Computed values

Ge substituting for Ga (site 2 of 2) in Ga2AlN3 (R3) (1 in 16) was studied in PBE+D3(BJ) (remark: doubtful: it includes the strain energy of another functional's geometry), where its substitution energy equals 2.25 eV.

The (100) facet of lanthanum palladium germanide (LaPd2Ge2) (I4/mmm) (film thickness 4.3 Å) was studied in DFT (PBEsol), where its density of states within about 0.2 eV of the Fermi level equals 0.838 states/eV per atom.

Within DFT (PBE), a neutral Ga-on-As antisite (site 2 of 6) in In3GaAl2As6 (P3m1) (36-atom cell, from the pure elements) (remark: doubtful: it includes the strain energy of another functional's geometry) is found to have a formation energy of 1.97 eV.

A 2D form of HfSn3S4Se4 was studied in DFT-LDA (remark: doubtful: it includes the strain energy of another functional's geometry), where its energy of mixing from HfSSe and SnSSe as such sheets equals 42.05 meV/atom.

Within HSEsol, scandium aluminum indium nitride (Sc4AlInN6) (C2/m) is found to have a calculated band gap of 1.95 eV.

A substitutional vanadium impurity at the titanium site in hafnium titanate (HfTiO4) (I-4m2) (1-in-5 replacement) was studied in DFT (PBE), where its net spin moment of the cell equals 0.999 μB and its largest spin moment on one atom equals 0.851 μB.

Within DFT (PBE), In2AlGaO6 (Pm) is found to have a volume of 11.6 Å³/atom.

A substitutional iridium impurity at the platinum site in Cu3Au-type PtCu3 (1-in-8 replacement) was studied in DFT (PBE), where its density of states within about 0.4 eV of the Fermi level equals 0.492 states/eV per atom.

Within DFT-LDA, the (100) surface of GeSi5 (Imm2) (7.8 Å film, hydrogen-capped) (remark: doubtful: it includes the strain energy of another functional's geometry) is found to have a surface energy relative to the bulk and H2 molecules of 0.141 J/m².

Within LAK, a neutral Pt vacancy (site 3 of 3) in Pt4GeSi3 (Pmn21) (32-atom cell, from the pure elements) (remark: doubtful: it includes the strain energy of another functional's geometry) is found to have a formation energy of 1.16 eV.

Within r²SCAN+D3(BJ), a substitutional lead impurity at the antimony site in BiSbSTe2 (R3m) (1-in-7 replacement) is found to have a lattice constant a of 4.203 Å, a lattice constant c of 30.20 Å, a mean distance from the doped site to its 6 nearest neighbours of 3.067 Å and a change in volume per atom of 0.118 %.

A neutral indium-on-tellurium antisite in In3GaTeSe3 (P3m1) (32-atom supercell) was studied in PBE+D4 (remark: doubtful: the moment doesn't fit the electron count, so bands are partly filled on this k-mesh), where its net spin moment of the cell equals 0.546 μB and its largest spin moment on one atom equals 0.203 μB.

Within DFT-LDA, a 2D form of tantalum tin selenide (TaSnSe4) (P2/m) (layer number N = 1) is found to have a density of states within about 0.2 eV of the Fermi level of 0.407 states/eV per atom.

Within DFT-LDA, tin germanide (Sn3Ge) (P-4m2) is found to have a calculated band gap of 0.00 eV.

Within r2SCAN meta-GGA, a neutral Al vacancy in Ru3RhAl4 (Im-3m) (32-atom cell) is found to have a mean outward shift of the defect site's first shell of neighbours of -0.051 Å and a largest shift of a host atom of 0.076 Å.

A neutral platinum vacancy in titanium platinum silicide (TiPtSi) (I-4m2) (biaxially strained by -0.8% in the (001) plane (ordered-cell indices), supercell of 24 atoms) was studied in DFT-LDA, where its calculated widest gap near the Fermi level equals 0.608 eV and its calculated gap between filled and empty levels equals 0.608 eV.

Within DFT (PBEsol), a neutral zirconium-on-titanium antisite (5-fold site) in lead zirconium titanium oxide (Pb3ZrTi2O9) (Cm) (30-atom supercell, referenced to the pure elements) is found to have a formation energy of -0.57 eV.

Within SevenNet-l3i5+D3(BJ) (machine-learned potential), YTaBr3Cl5 (P1) is found to have a bulk modulus of 11 GPa.

Within r2SCAN meta-GGA, a neutral nitrogen vacancy in Nb3CN2 (P-6m2) (24-atom supercell) is found to have a mean outward shift of the defect site's first shell of neighbours of 0.027 Å and a largest shift of a host atom of 0.027 Å.

Within DFT (PBE), a (001)-oriented LaAsO3 surface (P21/m) (film thickness 12.1 Å) is found to have a mean distance to the nearest neighbour of 1.948 Å, a distance between the film's outermost nuclei of 10.51 Å and a shortest distance between two atoms of 1.780 Å.

A neutral Ti-on-Sn antisite in TiSnS3Se (P3m1) (under +1.6% of biaxial strain in the (0001) plane, 24-atom cell, from the pure elements) was studied in PBE+rVV10L (remark: doubtful: it includes the strain energy of another functional's geometry), where its formation energy equals -2.14 eV.

Within DFT (PBEsol), intermetallic CoCu3 (C2/c) is found to have a lattice constant a of 5.026 Å, a lattice constant b of 10.04 Å, a lattice constant c of 4.291 Å, a density of 9.346 g/cm³, a mean distance to the nearest neighbour of 2.455 Å and a β of the conventional cell of 125.0 °.

Within DFT (PBE), the (10-11) surface of hexagonal GeSb2Te4 (R-3m) (7.5 Å film) is found to have a surface energy of 0.21 J/m2.

Within DFT (PBE), CdZn3Se2Te2 (Cmm2) is found to have a volume of 28.0 Å³/atom.

Within DFT (PBEsol), scandium indium nitride (Sc4InN5) (Immm) is found to have a formation energy of -1.62 eV/atom.

A substitutional hafnium impurity at the yttrium site in MgY2Se4 spinel (with 25% hafnium) was studied in DFT (PBEsol) (remark: doubtful), where its net spin moment of the cell equals 0.375 μB and its largest spin moment on one atom equals 0.119 μB.

The (11-20) surface of ZrNbCN (P3m1) (9.4 Å film) was studied in DFT (PBE) (remark: doubtful: it includes the strain energy of another functional's geometry), where its surface energy equals 3.08 J/m2.

The (010) facet of silica (SiO2) (Cc) (film thickness 13.2 Å) was studied in BLYP+D3(BJ), where its calculated band gap equals 1.56 eV. In the lab, bulk SiO2 (phase not stated) shows a band gap of 9.0 eV (indirect).

A substitutional chlorine impurity at the carbon site in niobium chromium aluminum carbide (NbCrAlC) (P63mc) (1-in-8 replacement) was studied in DFT-LDA, where its lattice constant a equals 3.006 Å, its lattice constant c equals 12.95 Å, its mean distance from the doped site to its 6 nearest neighbours equals 2.313 Å and its change in volume per atom equals 2.650 %.

Within DFT (PBE), a neutral tellurium vacancy (3-fold site) in a sheet of bismuth telluride (Bi2Te3) (35-atom supercell) is found to have an ionization energy of 4.90 eV.

Within DFT (PBEsol), the (100) surface of RuAsN (Pmn21) (7.1 Å film) is found to have a mean distance to the nearest neighbour of 1.938 Å, a distance between the film's outermost nuclei of 5.911 Å and a shortest distance between two atoms of 1.883 Å.

Within DFT (PBE), a substitutional zirconium impurity at the hafnium site in intermetallic BaHfAl4 (F-43m) (1-in-4 replacement) is found to have a density of states within about 0.4 eV of the Fermi level of 0.610 states/eV per atom.